Computed values

crystal; system; theory; remark; log10 of the rate of crossing the barrier in s⁻¹ (from the gas at 1 Torr, per free site, 100 °C); log10 of the rate of crossing the barrier in s⁻¹ (from the gas at 1 Torr, per free site, 200 °C); log10 of the rate of crossing the barrier in s⁻¹ (from the gas at 1 Torr, per free site, 300 °C); log10 of the rate of crossing the barrier in s⁻¹ (from the gas at 1 Torr, per free site, 400 °C); log10 of the rate constant of crossing the barrier in s⁻¹ (from the adsorbed state, 100 °C); log10 of the rate constant of crossing the barrier in s⁻¹ (from the adsorbed state, 200 °C)
α-cristobalite SiO₂(101) with a single-silanol density of 4.9 nm⁻²; "reaction O-Ge(OEt)3* + NH3 → O-Ge(NH2)(OEt)2* + EtOH (co-reactant's ligand exchange; following O-H* + Ge(OEt)4 → O-Ge(OEt)3* + EtOH; the grafted Ge is bonded to one O of the surface), in-plane supercell area of 1.63 nm²"; transition-state theory on HSE06-D3(BJ)//r2SCAN+rVV10 with a ωB97M-V cluster correction; "r2SCAN+rVV10 missed its lab check on barriers; a higher saddle may lie on the way; the products lie above the transition state"; -2.2; -1.6; -1.2; -1.0; -0.5; 1.9